DFT results

- K2S2 (potassium disulfide) (space group P-62m, #189): r2SCAN+rVV10 V/N 30 A^3/atom